Formula  Space group  System  observed  Functional  Remark  Result
Mg3YCu4  P4/mmm, no. 123  -  -  LDA  -  density of states within about 0.2 eV of the Fermi energy 0.496 states/eV per atom
Lu2Rh3Ge  R-3m, no. 166  -  -  WC  -  density of states within about 0.2 eV of the Fermi energy 0.565 states/eV per atom
Pd2InCu3  P4/mmm  on the lattice of Pd2AgCu3  -  HSE06  -  density of states within about 0.2 eV of the Fermi energy 0.229 states/eV per atom
HfVInC  P-3m1, no. 164  at the lattice parameters of TiVInC  -  MS-PBEl  -  density of states within about 0.2 eV of the Fermi energy 0.572 states/eV per atom
Nb2Al3  Fdd2, no. 43  -  -  PBEsol  -  density of states within about 0.2 eV of the Fermi energy 0.588 states/eV per atom
TaWMo2P4  Fmm2, no. 42  -  -  r²SCAN+SOC  -  density of states within about 0.2 eV of the Fermi energy 0.382 states/eV per atom
CsCl-type FeV  -  -3% (001) biaxial strain  unstrained FeV (CsCl type, ordered, Pm-3m): ordered moment = 1.14 μB (for Fe, approximate, derived from sublattice moments of 80% ordered sample)  HSE06  doubtful  density of states within about 0.2 eV of the Fermi energy 0.424 states/eV per atom; spin polarization around the Fermi energy 4.81 %; max. atomic spin moment ms 2.923 μ_B
HfTiSe2Te2  Pm, no. 6  +0.5% (100) biaxial strain  -  vdW-DF-C09  -  density of states within about 0.2 eV of the Fermi energy 0.316 states/eV per atom; energy relative to the unstrained structure 0.335 meV per atom; average of the two in-plane principal stresses (tension taken as positive) 0.496 GPa
MgPd3Pt2  P-3m1, no. 164  -  -  HSE06  -  density of states within about 0.2 eV of the Fermi energy 0.547 states/eV per atom; elastic stiffness constant C11 274.8 GPa; elastic stiffness constant C12 152.1 GPa; elastic stiffness constant C13 90.34 GPa; elastic stiffness constant C33 346.8 GPa; elastic stiffness constant C44 29.21 GPa
VW2N3  Cm, no. 8  at the lattice parameters of TaW2N3  -  r²SCAN+D3(BJ)  -  density of states within about 0.2 eV of the Fermi energy 0.569 states/eV per atom
Mg2YIr2  I4/mmm  -  -  HSE06  -  density of states within about 0.2 eV of the Fermi energy 0.278 states/eV per atom
VPd7  I4/mmm, no. 139  +2% uniaxial deformation along [110], cell otherwise fixed  -  r²SCAN+rVV10  -  density of states within about 0.2 eV of the Fermi energy 0.907 states/eV per atom